Computed values

| Compound | Space group | Theory | Result |
|---|---|---|---|
| K2TeOF4 | Cmcm | r²SCAN | Bader volume averaged over K sites 19.7 Å³; Bader volume averaged over Te sites 17.9 Å³; Bader volume averaged over O sites 17.8 Å³; Bader volume averaged over F sites 16.2 Å³ |
| Cs3Hg2Br7 | Cmmm | r2SCAN+rVV10 | Bader volume averaged over Cs sites 40.0 Å³; Bader volume averaged over Hg sites 20.5 Å³; Bader volume averaged over Br sites 37.5 Å³ |
| La3HfP4 | Cmmm | r²SCAN | Bader volume averaged over La sites 21.8 Å³; Bader volume averaged over Hf sites 15.0 Å³; Bader volume averaged over P sites 29.6 Å³ |
| Ta2BC | Cmcm | r²SCAN | Bader volume averaged over Ta sites 12.1 Å³; Bader volume averaged over B sites 9.8 Å³; Bader volume averaged over C sites 11.3 Å³ |